Calculated properties

DFT-r2SCAN run on α-ditantalum carbide finished: root-mean-square Fermi velocity = 6.19 10⁵ m/s, plasma frequency along a = 3.74 eV, plasma frequency along b = 3.74 eV, plasma frequency along c = 4.13 eV
DFT-r2SCAN run on Ti5BSb3 (space group P63/mcm) finished: density = 6.76 g/cm³, energy above competing phases = 2 meV/atom, cohesive energy = 4.81 eV/atom, states at Fermi level = 0.37 per eV per atom
DFT-r2SCAN run on orthorhombic YAu3Ga2 (space group #62) finished: net moment = 0.00 μB per atom
DFT-r2SCAN run on tetragonal ordered Mg0.25Cd0.25Zn0.5Te (space group #121) finished: density = 5.13 g/cm³, energy above competing phases = 16 meV/atom, cohesive energy = 2.53 eV/atom
DFT-r2SCAN run on L12 TiZn3 (space group #221) finished: largest atomic moment = 0.70 μB, magnetisation = 0.00 T, size of the spin polarisation at Fermi level = 0.00 %, lead of parallel spins over the best other order = -26 meV per magnetic atom
r²SCAN+U run on Sr2Cu3O5 (space group Cmmm) finished: calculated band gap = 1.19 eV
the Bethe-Salpeter equation for an X-ray absorption spectrum (on r²SCAN's bands) run on β-Na2S2 (space group P63/mmc) finished: cross-section at the first peak of the S K edge by the Bethe-Salpeter equation = 0.37 Mb
DFT-r2SCAN run on monoclinic TlAsO2 (space group #9) finished: electronic permittivity by r2SCAN = 4.74